| compound | space group | case | theory | defect formation energy for a midgap Fermi level, minimized over the allowed atomic chemical potentials [eV] |
|---|---|---|---|---|
| Cs₃VO₄ | Pnma | N(O) defect | the study of a defect (r2SCAN, against HSE06's band edges) | 1.85 |